Simulation summary

crystal, symmetry, system, method, γ_surf [J/m2]
VMo2CrN4(11-20) slab, #156, 6.9 Å thick layer, PBEsol, 2.89
Hf3Ti3Ge2Si(10-10) slab, #189, 18.1 Å thick layer, r2SCAN, 2.35